We ran DFT-r2SCAN on the recoil ejection of Al from the surface of Al(110) without adsorbates (kick along the outward normal to the Al atom, which has 7 Al-Al bonds to the surface and is outermost, 0.90 nm² cell at 0 K) and found that its mean length of its Al-Al bonds to the surface (before the kick) is 2.78 Å, its pre-kick Bader charge of the kicked Al is -0.13 e and its mean Bader charge ⟨q_Al⟩ of its bonding partners before the recoil is 0.04 e.